{"compound": "Ta2NbSbO10", "space_group": "Pm", "system": "+2% uniaxial strain along [100]", "method": "DFT-PBE", "theoretical lowest direct bandgap [eV]": 1.502}
{"compound": "L10 PdZn", "system": "+0.8% uniaxial strain along [001]", "method": "DFT-PBEsol", "strain averaged over the two transverse directions [%]": -0.325}
{"compound": "TiPtSi", "space_group": "F-43m", "method": "DFT-r2SCAN", "Poisson's ratio (Voigt–Reuss–Hill average)": 0.311, "polycrystalline longitudinal elastic wave velocity vl [km s⁻¹]": 5.633, "shear sound speed (polycrystalline) [km s⁻¹]": 2.949, "Debye temperature from elastic constants [K]": 383.2}
{"compound": "Rb2AgInCl6 double perovskite", "system": "-1.5% biaxial strain in the (001) plane", "method": "mBJ", "CBM effective mass [m_e]": 0.40}
{"compound": "AlB2-type HfB2", "space_group": "P6/mmm", "system": "-1.6% uniaxial strain along [0001]", "method": "DFT-PBEsol", "remark": "without LO-TO splitting", "highest phonon wavenumber at q = 0 (without LO–TO splitting) [cm^-1]": 807}
{"compound": "Sr3HfTi2O9", "space_group": "P4/mmm", "method": "CHGNet 0.3.0 (machine-learned potential)", "remark": "without LO-TO splitting", "highest phonon wavenumber at q = 0 (without LO–TO splitting) [cm^-1]": 787}
{"compound": "BiMnTe3", "space_group": "C2/m", "method": "rev-vdW-DF2", "E_f [eV/atom]": -0.09}
{"compound": "rock salt LiCl", "method": "GW (G0W0 from PBE)", "theoretical lowest direct bandgap [eV]": 9.100, "lab value": "band gap = 9.4 eV (NaCl structure)"}
{"compound": "BaS", "space_group": "P63/mmc", "system": "+2.4% uniaxial strain along [1-100], other dimensions held", "method": "GW (G0W0 from PBEsol)", "theoretical lowest direct bandgap [eV]": 3.736, "lab value": "unstrained BaS (phase not stated): smallest direct gap = 3.94 eV (2 K, at X)"}
{"compound": "LiAu2Sb2", "space_group": "I4/mmm", "method": "r2SCAN+SOC", "remark": "doubtful: it includes the strain energy of another functional's geometry", "E_f [eV/atom]": -0.07}
{"compound": "Zr3S4", "space_group": "Cmmm", "system": "-3% biaxial strain in the (100) plane", "method": "PET-OMat-S (machine-learned potential)", "strain energy Es [meV/atom]": 19.12, "mean in-plane normal stress in the tension-positive convention [GPa]": -5.417}
{"compound": "HfTiO4", "space_group": "Pmn21", "system": "-1.2% biaxial strain in the (010) plane", "method": "DFT-PBEsol", "mean in-plane normal stress in the tension-positive convention [GPa]": -2.272}